At the PET-OMat-S (machine-learned potential) level, ordered ZnS<sub>0.5</sub>Se<sub>0.25</sub>Te<sub>0.25</sub> (P-4m2) shows a shear modulus (Hill average) of 27.06 GPa, a Young's modulus (Hill average) of 70.00 GPa, an elastic constant C11 of 102.9 GPa, an elastic constant C12 of 22.74 GPa, an elastic constant C13 of 44.86 GPa and an elastic constant C33 of 78.23 GPa. At the PET-OMat-S (machine-learned potential) level, CoNiCu2 (Imm2) shows a shear modulus (Hill average) of 66.88 GPa, a Young's modulus (Hill average) of 177.5 GPa, a Poisson's ratio (Hill average) of 0.327, a longitudinal speed of sound in a polycrystal of 5.371 km/s, a transverse speed of sound in a polycrystal of 2.725 km/s and an elastic Debye temperature of 405.5 K.